First-principles data

HSEsol predicts that Cu4In3Sn3BiSb (Pm) (remark: doubtful: it includes the strain energy of another functional's geometry) has a mixing energy relative to Cu4In3Sn3Sb2 and Cu4In3Sn3Bi2 in the R3m structure of -0.733 meV atom⁻¹.